Simulation summary

When an N atom (bonded to C and N, and to Al of the surface) of intact adsorbed 1,2,4-triazole on a-Al2O3 functionalized with OH at 7.2 groups/nm² (surface coverage 0.90 nm⁻²) is calculated with HSE06 ΔSCF on r²SCAN+rVV10 geometries (remark: one small patch, and a learned potential made the glass; the surface is metastable, as it has a lower form), the core-level N 1s binding energy (from the vacuum level of the adsorbate-free surface, calibrated to one measured line) is 406.14 eV. When the gas-phase reaction Sn(acac)2 + H2O → Sn(OH)(acac) + Hacac (acac: acetylacetonato) is calculated with ωB97M(2)//PBE0-D3(BJ) (remark: not checked against measurements; the barrier from the reactants' complex may be much higher), the activation enthalpy at 298 K (one step, from separated reactants) is 66.3 kJ/mol. When the reaction SiMe3(NMe2) → SiC4H12N* + CH3* (SiMe3(NMe2) = (dimethylamino)trimethylsilane) on bare WC(0001), ending in W (0.88 nm² cell, gas at 10 Pa) is calculated with transition-state theory on r²SCAN+rVV10 (remark: this method missed its lab check on sticking probabilities; a lower, reacted state exists; with estimated vibrations), the log10 of the prefactor of the reaction from the adsorbed state in s⁻¹ (250 °C) is 10.8 and the log10 of the rate constant of the reaction from the adsorbed state in s⁻¹ (250 °C) is 5.6. We ran r²SCAN ΔSCF on Sn on Si's site next to a vacancy of O in α-quartz SiO2 (P3221) (charge +2, atom: O with 1 Si at 1.63 Å and 1 Sn at 1.93 Å, 1.9 Å from the defect) (remark: such values missed their lab check) and found that its final-state (screening) part of the O 1s shift (relative to the perfect crystal) is -0.75 eV.